Computed values

r²SCAN+rVV10//rev-vdW-DF2 predicts that the reaction Rh(cod)(Cp)* + H* → Rh(cod)* + CpH* on Rh(111) precovered with 10.2 H per nm² (1.57 nm² cell, cod: 1,5-cyclooctadiene) (remark: the same calculation in rev-vdW-DF2 missed its lab check on clean surfaces' barriers; a lower path may have been missed; only an estimate, as no saddle converged; the slab's lower magnetic state isn't used) has an E_act vs. separately adsorbed reactants of 0.97 eV.

optB88-vdW//rev-vdW-DF2 predicts that the reaction Ru(dmbd)(CO)3* + O* → Ru(CH3C(CH)C(CH2)CH3)(CO)3* + OH* on Ru(10-15) precovered with 5.9 O per nm² (1.69 nm² cell, dmbd: 2,3-dimethylbutadiene) (remark: the same calculation in rev-vdW-DF2 missed its lab check on clean surfaces' barriers; the layer rearranges into a higher form than its reference, and a lower one may exist; the search may have missed a lower arrangement of the layer; only an estimate, as no saddle converged) has an E_act vs. separately adsorbed reactants of 1.98 eV.